First-principles data

crystal  space group  theory  result
tetragonal Ni4Bi2S  #123  r²SCAN+rVV10  crystallographic density Dx 8.65 g/cm³; decomposition energy ΔEd (compound minus competing phases) 151 meV atom⁻¹; cohesion energy 4.00 eV/atom; total DOS at the Fermi energy 0.63 per eV per atom
monoclinic GeW2O7  #5  r²SCAN+U+rVV10  crystallographic density Dx 7.34 g/cm³; decomposition energy ΔEd (compound minus competing phases) 116 meV atom⁻¹
monoclinic MgB2O4  #14  r2SCAN  crystallographic density Dx 3.29 g/cm³; decomposition energy ΔEd (compound minus competing phases) 37 meV atom⁻¹; cohesion energy 6.36 eV/atom
triclinic Te8O17F15  #1  HSE06  crystallographic density Dx 4.36 g/cm³; decomposition energy ΔEd (compound minus competing phases) 19 meV atom⁻¹
tetragonal Ca7B2  #123  r2SCAN  crystallographic density Dx 1.62 g/cm³; decomposition energy ΔEd (compound minus competing phases) 28 meV atom⁻¹; cohesion energy 3.10 eV/atom; total DOS at the Fermi energy 0.93 per eV per atom
rhombohedral La3MoO6  #148  r²SCAN+U  crystallographic density Dx 6.12 g/cm³; decomposition energy ΔEd (compound minus competing phases) 45 meV atom⁻¹
rhombohedral Nb2Cu2B  #166  r2SCAN  crystallographic density Dx 7.57 g/cm³; decomposition energy ΔEd (compound minus competing phases) 318 meV atom⁻¹; cohesion energy 5.41 eV/atom; total DOS at the Fermi energy 0.76 per eV per atom
Sr3AuPO2  P3  r2SCAN  crystallographic density Dx 5.94 g/cm³; decomposition energy ΔEd (compound minus competing phases) 143 meV atom⁻¹; cohesion energy 4.56 eV/atom; total DOS at the Fermi energy 0.13 per eV per atom